Calculated properties

Q: What does scalar-relativistic r²SCAN give for the isolated neutral Fe–Ni diatomic system (lowest of the calculated electronic states)?
A: The HOMO level at 2 Å separation is -2.99 eV.

Task: estimate the r²SCAN-D4//PBE0-D3(BJ) result for the gas-phase reaction AlH2(OtBu) → AlH(OtBu) + H (remark: not checked against measurements).
Answer: bond dissociation enthalpy at 298 K 334.7 kJ/mol

Q: What does rev-vdW-DF2 give for the reaction Al(hfac)(CH3)2* → Al(CH3)2* + hfac* on Ru(0001) (hfac: hexafluoroacetylacetonate) (remark: this method puts whole depositions too far uphill)?
A: The energy change of the surface reaction, each species adsorbed on its own is 0.74 eV.

Q: What does PBEsol on rescaled r²SCAN geometries give for a freestanding 0.78-nm-thick (001)-oriented thin film of tetragonal WSi2 (space group No. 139) (6 atomic planes, both surfaces ending in Si 1.29 Å above the adjacent W plane as cut) (remark: this method missed its lab check on elements' work functions)?
A: The WF is 4.54 eV.

Q: What does DD-PBE0 on HSE06 geometries give for a boron interstitial in Si (charge 0, spin 1/2, about Cs symmetry, nucleus: Si with 4 Si at 2.33 to 2.36 Å, 3.26 Å from the atom with the most spin) (remark: this charge is never the stable one)?
A: The ∫(ρ↑ − ρ↓) dV over the atom's Voronoi cell is 0.134 electrons.

Q: What does HISS give for an O vacancy in amorphous In-Ga-Zn oxide (In:Ga:Zn = 2:3:1) (174-atom sample no. 5) (remark: a learned potential made the glass; not checked against measurements)?
A: The long-range E_m from the lowest-energy site in the +2 charge state is 1.79 eV.

Task: estimate the optB88-vdW//rev-vdW-DF2 result for OH* on CH3C-precovered Rh(111), 6.0 CH3C nm⁻² (supercell area of 1.01 nm²) (remark: the same calculation in rev-vdW-DF2 missed its lab check on clean surfaces).
Answer: formation energy referenced to gas-phase H2O and H2 0.12 eV and ΔE_ads relative to the clean surface (positive = weaker adsorption) 0.16 eV

Q: What does binary-encounter-Bethe (BEB) theory on Hartree-Fock orbitals with an ωB97M-V threshold give for gaseous SiMe(OH)2 (name: dihydroxo(methyl)silicon) (remark: not checked against measurements)?
A: The electron-impact TICS at 8 eV is 0.0661 Å², the electron-impact TICS at 10 eV is 0.362 Å², the electron-impact TICS at 12 eV is 0.621 Å², the electron-impact TICS at 15 eV is 1.13 Å², the electron-impact TICS at 20 eV is 2.96 Å² and the electron-impact TICS at 30 eV is 5.89 Å².

Q: What does r²SCAN-D4//ωB97X-D3(BJ) give for the reactant complex of the gas-phase abstraction RhCl(CO)2 + SiCl3 → Rh(CO)2 + SiCl4 (doublet) (remark: not checked against measurements)?
A: The enthalpy at 298 K with respect to the infinitely separated reactants is -168.6 kJ/mol.

Task: estimate the transition-state theory on optB88-vdW//r²SCAN+rVV10 result for H2 adsorbed on β-Si3N4(0001) with 6.0 OH and 6.0 NH per nm², carrying the product of Ru(dmbd)(CO)3 → Ru(dmbd)(CO)2* + CO (1.50 nm² periodic slab, gas held at 10 Pa) (remark: not checked against measurements; the slab has a lower form).
Answer: log10(equilibrium coverage) of the molecularly adsorbed species at 250 °C, as a fraction of sites and with reactions neglected -7.4

Task: estimate the ωB97M-V//PBE0-D3(BJ) result for gaseous RuCl4 (10 Pa in 100 Pa of N2) (remark: not checked against measurements; a ground state's spin is unsure; spin-contaminated).
Answer: base-10 logarithm of the equilibrium fraction of formula units that are monomeric at 100 °C 0.0, base-10 logarithm of the equilibrium fraction of formula units that are monomeric at 200 °C 0.0, base-10 logarithm of the equilibrium fraction of formula units that are monomeric at 300 °C 0.0 and base-10 logarithm of the equilibrium fraction of formula units that are monomeric at 400 °C 0.0

Task: estimate the r²SCAN+rVV10 result for one Ne atom on free-standing monolayer 1H-WSe2 with two Se vacancies, one in each face and as close as they can be (at the transition state for passing through) (remark: bonds of the sheet break open; new bonds form within the sheet; within the noise).
Answer: imaginary frequency ν_i of the reaction-coordinate mode (fixed membrane) 57 cm^-1

Task: estimate the RPBE//r²SCAN+rVV10 result for the reaction Hf* + 4 F* + 3 H2(g) → Hf vacancy + HfH3F(g) + 3 HF(g) at a top Hf atom (originally bonded to 5 F and 1 O) on amorphous HfO2 (6.7 F nm⁻²) (1.19 nm² supercell) (remark: r2SCAN+rVV10 missed its lab check on which materials etch; one patch of a glass that a learned potential made; the surface is metastable, as it has a lower form).
Answer: net reaction energy per atom removed 8.00 eV

Task: estimate the harmonic transition-state theory on r²SCAN+rVV10//rev-vdW-DF2 result for the reaction MoNCl4* + H* → MoNCl3* + HCl* on Mo/N-terminated β-Mo2N(001) (remark: the same calculation in rev-vdW-DF2 missed its lab check on barriers; the saddle is only one stage's, and another may be higher; DFT didn't follow the whole path; the saddle is mainly another motion than the bond's breaking).
Answer: lg(k_f/s⁻¹) at 200 °C, site-normalised, unit coverages -15.2, lg(k_f/s⁻¹) at 300 °C, site-normalised, unit coverages -10.2, lg(k_f/s⁻¹) at 400 °C, site-normalised, unit coverages -6.6 and log10 of the backward rate constant in site⁻¹ s⁻¹ at 300 °C and unit coverages -3.0

Q: What does ωB97X-D3(BJ) give for the protolysis reaction Al(CH3)3(g) + (CH3)3CNH2(g) → Al((CH3)3CNH)(CH3)2(g) + CH4(g)?
A: The ΔS‡ (298 K, 1 bar, singlet path, vs. separated reactants) is -180.8 J/(mol K) and the ΔZPVE from the separated reactants to the singlet TS is -3.3 kJ/mol.

Q: What does PBE0-D3(BJ)//ωB97X-D3(BJ) give for gaseous CoCp(CO)(N2) (name: carbonyl(cyclopentadienyl)(dinitrogen)cobalt) (remark: not checked against measurements; the double hybrid and the other functionals disagree; a ground state's spin is unsure; the ion is at best metastable)?
A: The adiabatic electron affinity EA_ad is 0.80 eV.

Q: What does DFT-HSE06 give for a ruthenium interstitial in GaAs (remark: a lower state may be missing; spin-orbit coupling matters here, and is left out; less sure for a partly filled d or f shell; a charge may not be stable; this method missed its lab check)?
A: The (+2/+1) level relative to the valence band maximum is 0.19 eV and the (+2/+1) level's depth below the conduction band minimum is 1.17 eV.

Q: What does DFT-r2SCAN give for the asymmetric 48.9° grain boundary (1 -4 0)/(-10 -2 7) (Σ51) in CsCl-type RhAl (remark: not checked against measurements)?
A: The grain-boundary energy γ_GB is 1.84 J/m2.

Task: estimate the DFT-r2SCAN result for an In atom (with a share of the trapped electrons; neighbours O at 2.09, 2.13, 2.18 and 2.41 Å; nearest metal In at 2.86 Å; 1.47 Å from the defect) at an O vacancy (charge 0; the missing O was bonded to 3 In and 1 Ga; nearest metals In at 1.5 Å, In at 1.9 Å, Ga at 2.4 Å, In at 2.8 Å and Zn at 3.2 Å) in a-InGaZnO (In:Ga:Zn = 2:1:1) (remark: such values missed their lab check, which had only other elements; a learned potential made the glass; includes a lasting rearrangement of the glass).
Answer: ¹¹⁵In NQCC (C_Q) 251 MHz and electric-field-gradient (EFG) asymmetry η 0.06

Task: estimate the PBE0-D3(BJ)//ωB97X-D3(BJ) result for the HfS + S⁻ channel of DEA to gaseous HfS2 (remark: not checked against measurements).
Answer: thermodynamic energy threshold E_thr at 0 K 2.66 eV

Q: What does scalar-relativistic r²SCAN give for the isolated neutral C–Pb diatomic system (screened-to-unscreened ratio of the internuclear potential, for the lowest state found) (remark: not checked against measurements; lacks spin-orbit coupling, which matters here)?
A: The interatomic screening function at 1.4 Å separation is 0.00140, the interatomic screening function at 1.5 Å separation is 0.000671, the interatomic screening function at 1.6 Å separation is 0.000176, the interatomic screening function at 1.8 Å separation is -0.000511 and the interatomic screening function at 2 Å separation is -0.000826.

Task: estimate the PBE0-D3(BJ)//ωB97X-D3(BJ) result for gaseous AlCl2(dmp) (name: dichloro(3-dimethylaminopropyl)aluminium) (remark: not checked against measurements; the ion is at best metastable; a dipole-bound anion wouldn't show in this basis).
Answer: adiabatic electron affinity EA_ad -0.45 eV

Q: What does r²SCAN+rVV10 give for cation-codoped polar orthorhombic ZrO2 containing Y (6.25% of cation sites) and Ta (6.25% of cation sites) ((001) thin film, in-plane biaxial strain 0%, one Zr28Y2Ta2O64 quasirandom supercell, homogeneous ferroelectric switching along the Pbcm path in which O²⁻ penetrates the cation planes) (remark: not checked against measurements)?
A: The polarization reversal barrier is 129.4 meV per formula unit, the energy of the switched state referenced to the as-built state, dopants staying on the same sites is -0.3 meV per formula unit and the spontaneous polarization P_s (half the switched charge along c) is 66.9 μC/cm2.

Task: estimate the DFT-r2SCAN result for an O atom (bonded to 2 In, 1 Ga and 1 Zn; 3.01 Å from the defect) at an O vacancy holding one H (charge +1; as H on metal; the missing O was bonded to 2 In and 1 Zn; nearest metals In at 2.1 Å, In at 2.1 Å, Zn at 2.3 Å, Ga at 2.9 Å and Zn at 3.1 Å) in InGaZnO4 in the amorphous phase (remark: not checked against measurements; a learned potential made the glass; the structure isn't a minimum in HSE06; without the cell's charged background, about 0.2 eV higher per unit of positive charge; with the core hole its sign may differ).
Answer: O 1s BE shift (initial state only) vs. mean O BE of the defect-free film -0.07 eV and initial-state ΔBE(O 1s) vs. the same atom without the defect 0.23 eV